Simulation summary

r2SCAN meta-GGA predicts that Ba6RhAu3 (P21/c, #14) has a ρ × λ (worst axis) of 82.7 ×10⁻¹⁶ Ω m².
r2SCAN+rVV10 gives Sr3In2As4 (Pnnm) a bulk modulus of 45 GPa.
r2SCAN meta-GGA gives LiBaIn (I4/mmm, #139) a g(E_F) of 0.50 per eV per atom.
r2SCAN+rVV10 gives Hg3PCl3 (P-3m1, #164) a computed direct band gap of 1.88 eV and a computed E_g^SOC of 1.82 eV.
r2SCAN meta-GGA gives Ag2HgCl2F2 (C2/m, #12) a per-atom electron population of the occupied Ag(4d) states of 9.9, a barycentre of the filled part of the Ag 4d band referenced to the valence band edge E_v of -1.30 eV, a per-atom electron population of the occupied Hg(5d) states of 9.9, a barycentre of the filled part of the Hg 5d band referenced to the valence band edge E_v of -5.73 eV, a per-atom electron population of the occupied Cl(3p) states of 5.6 and a barycentre of the filled part of the Cl 3p band referenced to the valence band edge E_v of -2.93 eV.
r2SCAN meta-GGA predicts that Nb6VRh (I4/mmm) has a modulus of elasticity in shear of 60.6 GPa, a modulus of elasticity of 164 GPa, a Poisson's ratio (μ) of 0.35, a D_calc of 8.75 g/cc, a bulk modulus under hydrostatic loading of 182 GPa and a Ranganathan–Ostoja-Starzewski anisotropy index of 0.32.
r2SCAN meta-GGA gives Zr3NiIrAuAl3 (P-6, #174) a zirconium electric field gradient (V_zz) of 4.70 ×10²¹ V/m², a quadrupole asymmetry parameter for zirconium of 0.09, a size of the Zr NMR quadrupolar coupling C_Q of 20.0 MHz, a highest ν_NQR(Zr) of 5.99 MHz, a nickel electric field gradient (V_zz) of 2.58 ×10²¹ V/m² and a quadrupole asymmetry parameter for nickel of 0.00.
r2SCAN+U gives Ba2CrTaO6 (P63/mmc, #194) a chromium electric field gradient (V_zz) of -0.99 ×10²¹ V/m², a quadrupole asymmetry parameter for chromium of 0.01, a size of the Cr NMR quadrupolar coupling C_Q of 3.58 MHz, a highest ν_NQR(Cr) of 1.79 MHz, a tantalum electric field gradient (V_zz) of 4.33 ×10²¹ V/m² and a quadrupole asymmetry parameter for tantalum of 0.01.
r2SCAN+rVV10 predicts that C10H10Cl4N4Zn (C2/c) has an electron effective mass along b of 1.0 mₑ and an effective electron mass in the a direction of 1.9 mₑ.
r2SCAN+rVV10 predicts that Y6NiSb2 (P-62m, #189) (remark: metallic, and in good metals electrons carry most of the heat) has a ratio of bulk to shear moduli (K/G) of 1.66, a longitudinal speed of sound of 4.55 km/s, a S-wave velocity V_S of 2.63 km/s, an average elastic wave velocity v_m of 2.92 km/s, a Debye characteristic temperature of 291 K and a minimal lattice thermal conductivity (k_min) of 0.61 W m-1 K-1.
r2SCAN meta-GGA gives RhTi3Se6 (R-3, #148) a real relative permittivity (n² − k²) at 633 nm of 2.6 and an imaginary permittivity ε″ at 633 nm of 11.
r2SCAN meta-GGA predicts that MgVRuIr (F-43m, #216) has an unscreened Drude plasma energy of 1.71 eV, a lowest plasmon frequency of 17.88 eV, an α_s (opaque sample) of 37 %, a daylight transmission at 10 nm thickness of 8 % and an interband ε_2 averaged over 800–2500 nm of 28.